DFT results

| Crystal | Method | Remark | Adsorption free energy in the harmonic approximation at 200 °C and 10 Pa [eV] | Adsorption free energy in the harmonic approximation at 300 °C and 10 Pa [eV] | Adsorption free energy in the harmonic approximation at 400 °C and 10 Pa [eV] |
|---|---|---|---|---|---|
| AlI3 adsorbed on the Al-terminated θ-CuAl2(001) surface | r2SCAN+rVV10//rev-vdW-DF2 | the same calculation in rev-vdW-DF2 missed its lab check on binding energies; some starts fell apart, so it may be short-lived | -0.79 | -0.53 | -0.27 |
| SiFI3 on (110)-oriented tetragonal MoSi2 with a mixed Mo/Si terminating layer | optB88-vdW//rev-vdW-DF2 | the same calculation in rev-vdW-DF2 missed its lab check on binding energies | -1.77 | -1.50 | -1.23 |